Simulation summary

* SiO2(110) (I-42d)/AlInN2(010) [wurtzite (10-10)] interface: r2SCAN+rVV10 with HSE06 band edges valence band discontinuity ΔEv (positive if higher in SiO2) -2.71 eV, conduction band discontinuity ΔEc (positive if higher in SiO2) 2.60 eV
* CaCl2(010)/CaTa4O11(10-12) interface: r2SCAN+rVV10 with HSE06 band edges valence band discontinuity ΔEv (positive if higher in CaCl2) 0.317 eV, conduction band discontinuity ΔEc (positive if higher in CaCl2) 2.41 eV
* InP(100)/Cu2ZnSnSe4(100) interface: r2SCAN+rVV10 with HSE06 band edges valence band discontinuity ΔEv (positive if higher in InP) -0.454 eV, conduction band discontinuity ΔEc (positive if higher in InP) 0.165 eV
* LiZnN(110)/SrZrN2(10-14) interface, coincidence cell 2: r2SCAN+rVV10 with HSE06 band edges valence band discontinuity ΔEv (positive if higher in LiZnN) 0.284 eV, conduction band discontinuity ΔEc (positive if higher in LiZnN) 1.04 eV
* P3221 SiO2(10-10) on F-43m BeSe(110): r2SCAN+rVV10 with HSE06 band edges valence band discontinuity ΔEv (positive if higher in SiO2) -3.04 eV, conduction band discontinuity ΔEc (positive if higher in SiO2) 1.49 eV
* NaBr(100)/MgO(100) interface: r2SCAN+rVV10 with HSE06 band edges valence band discontinuity ΔEv (positive if higher in NaBr) -0.990 eV, conduction band discontinuity ΔEc (positive if higher in NaBr) -2.35 eV
* ZrSe3(001)/Ta2O5(100) interface: r2SCAN+rVV10 with HSE06 band edges valence band discontinuity ΔEv (positive if higher in ZrSe3) 2.79 eV, conduction band discontinuity ΔEc (positive if higher in ZrSe3) -0.946 eV
* BaSb2O6(10-11)/tetragonal ZrO2(001) interface: r2SCAN+rVV10 with HSE06 band edges valence band discontinuity ΔEv (positive if higher in BaSb2O6) -0.321 eV, conduction band discontinuity ΔEc (positive if higher in BaSb2O6) -1.15 eV
* AlF3(0001)/rhombohedral Ga2O3(0001) interface, coincidence cell 3: r2SCAN+rVV10 with HSE06 band edges valence band discontinuity ΔEv (positive if higher in AlF3) -3.31 eV, conduction band discontinuity ΔEc (positive if higher in AlF3) 2.80 eV
* Fm-3m SrO(100) on I4/mmm Sr4As2O(001): r2SCAN+rVV10 with HSE06 band edges valence band discontinuity ΔEv (positive if higher in SrO) -2.26 eV, conduction band discontinuity ΔEc (positive if higher in SrO) 0.763 eV
* Cmce BaB2Se6(001) on Pnma La2TiO5(001): r2SCAN+rVV10 with HSE06 band edges valence band discontinuity ΔEv (positive if higher in BaB2Se6) 1.30 eV, conduction band discontinuity ΔEc (positive if higher in BaB2Se6) -1.20 eV
* AgCl(100)/PbCl2(001) interface: r2SCAN+rVV10 with HSE06 band edges valence band discontinuity ΔEv (positive if higher in AgCl) 1.47 eV, conduction band discontinuity ΔEc (positive if higher in AgCl) -0.429 eV
* Fm-3m KCl(100) on P-3m1 La2O2S(01-11): r2SCAN+rVV10 with HSE06 band edges valence band discontinuity ΔEv (positive if higher in KCl) -2.00 eV, conduction band discontinuity ΔEc (positive if higher in KCl) 0.511 eV
* Cmce LaOS(201) on R3m GeTe(11-20): r2SCAN+rVV10 with HSE06 band edges valence band discontinuity ΔEv (positive if higher in LaOS) -1.36 eV, conduction band discontinuity ΔEc (positive if higher in LaOS) 0.452 eV
* SrF2(110)/InN(11-20) interface, coincidence cell 3: r2SCAN+rVV10 with HSE06 band edges valence band discontinuity ΔEv (positive if higher in SrF2) -4.08 eV, conduction band discontinuity ΔEc (positive if higher in SrF2) 4.31 eV
* BaSnO3(100)/PrOBr(001) interface, coincidence cell 2: r2SCAN+rVV10 with HSE06 band edges (remark: 4f levels left out) valence band discontinuity ΔEv (positive if higher in BaSnO3) 1.30 eV, conduction band discontinuity ΔEc (positive if higher in BaSnO3) -1.49 eV
* CaWO4(101)/hexagonal GaN(10-10) interface: r2SCAN+rVV10 with HSE06 band edges valence band discontinuity ΔEv (positive if higher in CaWO4) -2.02 eV, conduction band discontinuity ΔEc (positive if higher in CaWO4) 0.366 eV
* Xe(100)/PbTe(100) interface: r2SCAN+rVV10 with HSE06 band edges valence band discontinuity ΔEv (positive if higher in Xe) -3.40 eV, conduction band discontinuity ΔEc (positive if higher in Xe) 3.18 eV
* P42/nmc ZrO2(101) on C2/c SrSiO3(10-1), fit 3: r2SCAN+rVV10 with HSE06 band edges valence band discontinuity ΔEv (positive if higher in ZrO2) 0.0394 eV, conduction band discontinuity ΔEc (positive if higher in ZrO2) -0.726 eV
* P63mc GaN(10-10) on 4H SiC(10-10): r2SCAN+rVV10 with HSE06 band edges valence band discontinuity ΔEv (positive if higher in GaN) -0.648 eV, conduction band discontinuity ΔEc (positive if higher in GaN) -0.590 eV
* AlInN2(010) [wurtzite (10-10)]/rhombohedral Ga2O3(01-12) interface: r2SCAN+rVV10 with HSE06 band edges valence band discontinuity ΔEv (positive if higher in AlInN2) 1.74 eV, conduction band discontinuity ΔEc (positive if higher in AlInN2) -0.379 eV
* Pnma SrCaSi(001) on C2221 BaNb2O6(010): r2SCAN+rVV10 with HSE06 band edges valence band discontinuity ΔEv (positive if higher in SrCaSi) 3.84 eV, conduction band discontinuity ΔEc (positive if higher in SrCaSi) 0.339 eV
* CaF2(111)/InGaO3(0001) interface: r2SCAN+rVV10 with HSE06 band edges valence band discontinuity ΔEv (positive if higher in CaF2) -2.84 eV, conduction band discontinuity ΔEc (positive if higher in CaF2) 3.36 eV
* Pnma LaCrO3(100) on Pnma LaRhO3(100): r2SCAN+rVV10 with HSE06 band edges valence band discontinuity ΔEv (positive if higher in LaCrO3) -0.486 eV, conduction band discontinuity ΔEc (positive if higher in LaCrO3) 1.77 eV